When unstrained SiC (4H, P63mc) is measured, the band gap is 3.26 eV (indirect). We ran GW (G0W0 from PBEsol) on 4H-SiC (+2.4% biaxial strain parallel to (0001)) and found that its theoretical band gap is 2.88 eV. We ran HSE06 hybrid DFT on Ge6SSe3Te2 [C2/m] (P = 3 GPa) and found that its theoretical band gap is 0.15 eV.